| formula | case | functional | remark | result |
|---|---|---|---|---|
| non-crystalline In–Ga–Zn oxide with [In]:[Ga]:[Zn] = 2:2:1 | In atom (bonded to 6 O; 3.11 Å from the defect) at interstitial H (charge -1; as H on metal; nearest metals Ga at 1.5 Å, Ga at 2.5 Å, In at 2.6 Å, In at 3.0 Å and In at 3.1 Å) | LAK on r2SCAN geometries | such values missed their lab check, which had only other elements; a learned potential made the glass; usually not the lowest form at this charge; includes a lasting rearrangement of the glass | ¹¹⁵In quadrupolar coupling constant C_Q -208 MHz |
| amorphous InGaZnO4 (cooled at 3 K/ps) | In atom (bonded to 6 O; 3.19 Å from the defect) at interstitial H (charge -1; as a hydroxyl; nearest metals Ga at 2.4 Å, In at 2.5 Å, In at 2.8 Å, In at 3.2 Å and Zn at 3.3 Å) | HSE06 on r2SCAN geometries | such values missed their lab check, which had only other elements; a learned potential made the glass; it may ionize in a larger cell; metals trap two of the electrons, and in HSE06 such forms are almost never as stable as charge +1; includes a lasting rearrangement of the glass; the sign means little, as η is near 1 | ¹¹⁵In quadrupolar coupling constant C_Q -131 MHz |
| amorphous In-Ga-Zn oxide (In:Ga:Zn = 2:1:2) | In atom (bonded to 6 O at 2.08 to 2.50 Å), defect-free, quenched sample 3 | LAK on r2SCAN geometries | such values missed their lab check, which had only other elements; a learned potential made the glass | ¹¹⁵In quadrupolar coupling constant C_Q 209 MHz |
| amorphous In2O3 | In atom (bonded to 6 O at 2.08 to 2.27 Å), defect-free, quenched sample 2 | r2SCAN meta-GGA | such values missed their lab check, which had only other elements; a learned potential made the glass | ¹¹⁵In quadrupolar coupling constant C_Q 204 MHz; η (EFG) 0.69 |
| amorphous In-Ga-Zn oxide (In:Ga:Zn = 10:1:1) | In atom (bonded to 5 O at 2.05 to 2.37 Å), defect-free, quenched sample 3 | r2SCAN meta-GGA | such values missed their lab check, which had only other elements; a learned potential made the glass | ¹¹⁵In quadrupolar coupling constant C_Q -132 MHz; η (EFG) 0.75 |
| amorphous In-Ga-Zn oxide (In:Ga:Zn = 1:2:1) | In atom (bonded to 5 O; 3.10 Å from the defect) at an O vacancy holding two H (charge 0; as two H on metals; the missing O was bonded to 1 In, 2 Ga and 1 Zn; nearest metals Ga at 1.8 Å, Ga at 2.1 Å, In at 2.1 Å, Zn at 2.6 Å and Zn at 3.6 Å) | HSE06 on r2SCAN geometries | such values missed their lab check, which had only other elements; a learned potential made the glass | ¹¹⁵In quadrupolar coupling constant C_Q 263 MHz |
| non-crystalline In-Ga oxide of metal composition In:Ga = 1:1 | In atom (neighbours O at 2.06, 2.07, 2.12, 2.14 and 2.34 Å; nearest metal Ga at 3.19 Å; 2.56 Å from the defect) at interstitial H (charge +1; as a hydroxyl; nearest metals Ga at 2.4 Å, In at 2.6 Å, In at 2.6 Å, In at 2.9 Å and In at 3.2 Å) | r2SCAN meta-GGA | such values missed their lab check, which had only other elements; a learned potential made the glass | ¹¹⁵In quadrupolar coupling constant C_Q -247 MHz; η (EFG) 0.53 |
| amorphous In-Ga oxide (In:Ga = 3:1) | In atom (bonded to 6 O; 3.31 Å from the defect) at an O vacancy holding two H (charge +2; as one H on metal and a hydroxyl; the missing O was bonded to 3 In; nearest metals In at 1.8 Å, In at 2.2 Å, In at 2.3 Å, In at 3.7 Å and In at 3.7 Å) | r2SCAN meta-GGA | such values missed their lab check, which had only other elements; a learned potential made the glass | ¹¹⁵In quadrupolar coupling constant C_Q 162 MHz; η (EFG) 0.53 |
| non-crystalline In–Ga–Zn oxide with [In]:[Ga]:[Zn] = 4:2:3 | In atom (bonded to 5 O at 2.04 to 2.24 Å), defect-free quenched configuration #6 | HSE06 on r2SCAN geometries | such values missed their lab check, which had only other elements; a learned potential made the glass; the sign means little, as η is near 1 | ¹¹⁵In quadrupolar coupling constant C_Q 274 MHz |
| non-crystalline In-Zn oxide of metal composition In:Zn = 1:1 | In atom (bonded to 6 O at 2.10 to 2.28 Å), defect-free quenched configuration #1 | r2SCAN with semicore states | such values missed their lab check, which had only other elements; a learned potential made the glass; the sign means little, as η is near 1 | ¹¹⁵In quadrupolar coupling constant C_Q -190 MHz |
| non-crystalline In–Ga–Zn oxide with [In]:[Ga]:[Zn] = 2:1:1 | In atom (bonded to 6 O; 3.38 Å from the defect) at interstitial H (charge -1; as H on metal; nearest metals In at 1.8 Å, Zn at 1.9 Å, Zn at 1.9 Å, Zn at 2.3 Å and Ga at 3.2 Å) | HSE06 on r2SCAN geometries | such values missed their lab check, which had only other elements; a learned potential made the glass; usually not the lowest form at this charge | ¹¹⁵In quadrupolar coupling constant C_Q -111 MHz |
| non-crystalline In–Ga–Zn oxide with [In]:[Ga]:[Zn] = 4:1:1 | In atom (bonded to 5 O; 3.57 Å from the defect) at interstitial H (charge -1; as H on metal; nearest metals In at 1.8 Å, In at 2.0 Å, In at 2.4 Å, In at 3.2 Å and In at 3.6 Å) | r2SCAN meta-GGA | such values missed their lab check, which had only other elements; a learned potential made the glass; the structure isn't a minimum in HSE06; usually not the lowest form at this charge; includes a lasting rearrangement of the glass | ¹¹⁵In quadrupolar coupling constant C_Q 200 MHz; η (EFG) 0.80 |
| amorphous In-Ga-Zn oxide (In:Ga:Zn = 3:1:2) | In atom (bonded to 5 O; 3.92 Å from the defect) at an O vacancy (charge 0; the missing O was bonded to 3 In; nearest metals In at 1.8 Å, In at 1.8 Å, In at 2.1 Å, Ga at 3.6 Å and Zn at 3.7 Å) | LAK on r2SCAN geometries | such values missed their lab check, which had only other elements; a learned potential made the glass | ¹¹⁵In quadrupolar coupling constant C_Q 173 MHz |